Q: What does r2SCAN+rVV10 shifted to the HSE06 gap give for CsRbSiO2S in C2/m?
A: The absorption threshold for vertical transitions at α = 1 μm⁻¹ is 5.17 eV, the calculated absorption onset energy minus bandgap is 0.38 eV, the absorption threshold for vertical transitions at α = 10 μm⁻¹ is 5.81 eV, the coefficient of direct absorption for 589 nm light is 0.00 per μm and the photovoltaic efficiency limit of a 0.5 μm film from direct optical transitions is 0.0 %.

Task: estimate the r2SCAN+rVV10 shifted to the HSE06 gap result for C13H16O5 in C2.
Answer: absorption threshold for vertical transitions at α = 1 μm⁻¹ 5.36 eV, calculated absorption onset energy minus bandgap 0.15 eV, absorption threshold for vertical transitions at α = 10 μm⁻¹ 5.67 eV, coefficient of direct absorption for 589 nm light 0.00 per μm and photovoltaic efficiency limit of a 0.5 μm film from direct optical transitions 0.0 %

Task: estimate the r2SCAN shifted to the HSE06 gap result for LaPdF6 in P-1.
Answer: absorption threshold for vertical transitions at α = 1 μm⁻¹ 3.45 eV, calculated absorption onset energy minus bandgap 0.11 eV, absorption threshold for vertical transitions at α = 10 μm⁻¹ 3.48 eV, coefficient of direct absorption for 589 nm light 0.00 per μm and photovoltaic efficiency limit of a 0.5 μm film from direct optical transitions 1.0 %

Q: What does r2SCAN+rVV10 shifted to the HSE06 gap give for RbAcSnS4 in P2_1/m?
A: The absorption threshold for vertical transitions at α = 1 μm⁻¹ is 3.38 eV, the calculated absorption onset energy minus bandgap is 0.10 eV, the absorption threshold for vertical transitions at α = 10 μm⁻¹ is 4.01 eV, the coefficient of direct absorption for 589 nm light is 0.00 per μm and the photovoltaic efficiency limit of a 0.5 μm film from direct optical transitions is 1.7 %.

Task: estimate the r2SCAN+rVV10 shifted to the HSE06 gap result for C15H13Cl4N3Zn in Imm2.
Answer: absorption threshold for vertical transitions at α = 1 μm⁻¹ 3.68 eV, calculated absorption onset energy minus bandgap 0.38 eV, absorption threshold for vertical transitions at α = 10 μm⁻¹ 4.02 eV, coefficient of direct absorption for 589 nm light 0.00 per μm and photovoltaic efficiency limit of a 0.5 μm film from direct optical transitions 0.8 %

Task: estimate the r2SCAN+U shifted to the HSE06 gap result for Ba4Sr2La2Co4O15 in Cc.
Answer: absorption threshold for vertical transitions at α = 1 μm⁻¹ 3.15 eV, calculated absorption onset energy minus bandgap 0.06 eV, absorption threshold for vertical transitions at α = 10 μm⁻¹ 3.88 eV, coefficient of direct absorption for 589 nm light 0.00 per μm and photovoltaic efficiency limit of a 0.5 μm film from direct optical transitions 2.9 %

Task: estimate the r2SCAN shifted to the HSE06 gap result for Rb2H(BH4) in Imm2.
Answer: absorption threshold for vertical transitions at α = 1 μm⁻¹ 4.85 eV, calculated absorption onset energy minus bandgap 0.01 eV, absorption threshold for vertical transitions at α = 10 μm⁻¹ 4.99 eV, coefficient of direct absorption for 589 nm light 0.00 per μm and photovoltaic efficiency limit of a 0.5 μm film from direct optical transitions 0.0 %

Task: estimate the r2SCAN+rVV10 shifted to the HSE06 gap result for Ca2Al(OH)6I·2H2O in P1.
Answer: absorption threshold for vertical transitions at α = 1 μm⁻¹ 5.66 eV, calculated absorption onset energy minus bandgap 0.13 eV, absorption threshold for vertical transitions at α = 10 μm⁻¹ 6.07 eV, coefficient of direct absorption for 589 nm light 0.00 per μm and photovoltaic efficiency limit of a 0.5 μm film from direct optical transitions 0.0 %